DFT results

BiTl2ScSe4 (P2/m), neutral Tl on the Bi site, 32-atom simulation cell
functional: HSEsol
calculated gap between filled and empty levels: 0.197 eV

La4NS3Cl3 (P63mc), Ge-on-N substitution, 1/4 substitution
functional: PET-OMat-S (machine-learned potential)
substitution energy: 5.88 eV

Ga3Ba2Si (Fmmm), Cu-on-Si substitution, 1/4 substitution
functional: PBEsol
density of states within about 0.4 eV of the Fermi level: 0.596 states/eV per atom

NiLaSb(11-20) (P63/mmc), t_film = 8.7 Å
functional: WC
electron affinity: 3.49 eV

2H-tantalum(IV) selenide (P63/mmc), Sb-on-Ta substitution, 1/8 substitution
functional: r2SCAN+D3(BJ)
substitution energy: 3.56 eV

9R Li (R-3m), (0001) surface, 5.0 Å film
functional: MEAM (force field)
surface energy: 0.36 J/m2

PtRh7 (Fm-3m)
functional: WC
density of states within about 0.4 eV of the Fermi level: 1.422 states/eV per atom

SbNbSe4 (C2/m), nanosheet, 2-layer stack
functional: r2SCAN+D3(BJ)
remark: doubtful: the cells may differ in a second way, such as a distortion that only some of them made, so their differences needn't come from the stated change
density of states within about 0.2 eV of the Fermi level: 0.168 states/eV per atom